crystal	case	method	remark	intrinsic switching field from the maximum slope of the energy path, forward [MV/cm]	Ec (intrinsic, max. path slope, backward) [MV/cm]
polar orthorhombic (Pca21) ZrO2 with Sn on 6.25% of the cation sites	(111) film at +2% biaxial strain, one quasi-random Zr30Sn2O64 cell, uniform polarization reversal with oxygen crossing the cation planes, through Pbcm	PBEsol	the same calculation in r2SCAN+rVV10 missed its lab check; real films switch at far lower fields	14.4	14.9
polar Pca2₁ phase of Hf0.5Zr0.5O2 with 12.5 cat.% Ce	(001) layer under equibiaxial strain of 0%, one Hf14Zr14Ce4O64 special quasi-random cell, domain-wall-free switching through Pbcm with oxygen displaced across the cation layers	r²SCAN+rVV10	this method missed its lab check; real films switch at far lower fields	14.5	14.4
polar Pca2₁ phase of HfO2 with 12.5 cat.% Ce	(001) layer under equibiaxial strain of 0%, one Hf28Ce4O64 special quasi-random cell, domain-wall-free switching through Pbcm with oxygen displaced across the cation layers	LDA	the same calculation in r2SCAN+rVV10 missed its lab check; real films switch at far lower fields	17.1	17.3
Er-doped polar orthorhombic HfO2 (Pca2₁) with Er on 6.25% of cation sites and charge-compensating vacancies on 1.56% of O sites	(001) layer under equibiaxial strain of +2%, one Hf30Er2O63 special quasi-random cell, domain-wall-free switching through Pbcm with oxygen displaced across the cation layers	r²SCAN+rVV10	this method missed its lab check; real films switch at far lower fields	17.8	17.1
O-deficient orthorhombic Pca2_1 ZrO2 with uncompensated vacancies on 1.56% of the O sites	(001) film, in-plane strain -2% (biaxial), Zr32O63 cell, uniform P → −P path via the tetragonal structure	r²SCAN	the same calculation in r2SCAN+rVV10 missed its lab check; real films switch at far lower fields	11.1	11.1
Cr-doped polar orthorhombic HfO2 (Pca2₁) with Cr on 12.5% of cation sites and charge-compensating vacancies on 3.12% of O sites	zero stress, single Hf28Cr4O62 SQS cell, homogeneous polarization switching with polar and spacer layers interchanged	r²SCAN	the same calculation in r2SCAN+rVV10 missed its lab check; another path to the same state is lower; real films switch at far lower fields	14.1	12.0
Mg-doped polar orthorhombic Hf0.75Zr0.25O2 (Pca2₁) with Mg on 3.12% of cation sites and charge-compensating vacancies on 1.56% of O sites	zero stress, single Hf23Zr8MgO63 SQS, homogeneous polarization switching via the tetragonal phase	r²SCAN	the same calculation in r2SCAN+rVV10 missed its lab check; real films switch at far lower fields	14.1	12.3
O-deficient orthorhombic Pca2_1 HfO2 with uncompensated vacancies on 1.56% of the O sites	(001)-oriented film under 0% in-plane biaxial strain, Hf32O63 cell, homogeneous polarization reversal in which the polar layers become spacers and the spacers become polar	r²SCAN+rVV10	this method missed its lab check; real films switch at far lower fields	19.4	17.2